Ca6PdBi2, (10-10) slab, about 7 Å thick (on the ordered crystal's own axes), with Y for the outermost Ca by TM -> work function 3.23 eV
Ta3MoN4 (No. 10), (110) surface plane, 5.0 Å film by HSE -> work function 4.63 eV
GdPdSb (P63mc), (10-10) surface, 15.8 Å film by GGA-PBEsol -> work function 4.44 eV
TaPt2S2Se4 (No. 8), freestanding sheet, 1 layer by rVV10 (remark: doubtful) -> work function 4.92 eV
Au5Zn4Al (P4/mmm), (110) surface, 8.9 Å film by r²SCAN -> work function 4.76 eV
Pd2SnP (No. 62), (001) surface plane, 13.6 Å film by r²SCAN -> work function 4.64 eV
Pd8Al (No. 139), (001) surface plane, 5.8 Å film by SG4 -> work function 4.86 eV
EuTiO3Cl (No. 12), (110) surface plane, 10.7 Å film by GGA-PBEsol -> work function 6.22 eV
LiScIrSb (F-43m), (110) surface, 11.3 Å film by r2SCAN+D3(BJ)-ATM -> work function 2.59 eV
TiTaPtAl3 (No. 38), (010) surface plane, 11.6 Å film by HSE -> work function 4.22 eV
TiSi (No. 63), (010) surface plane, 14.0 Å film by HSE -> work function 3.46 eV
NiGe4 (P4/nbm), (101) surface, 5.7 Å film by r²SCAN -> work function 4.74 eV
PtPb2 (No. 140), (100) surface plane, 7.0 Å film by r2SCAN+SOC -> work function 3.63 eV
Fe4Pt3Ni (No. 123), (110) surface plane, 3.8 Å film by GGA-PBEsol -> work function 5.03 eV
BaPdTe (No. 109), (100) surface plane, 9.2 Å film by GGA-PBEsol -> work function 2.81 eV
V2CoPd (No. 123), (110) surface plane, 7.4 Å film by r²SCAN -> work function 4.30 eV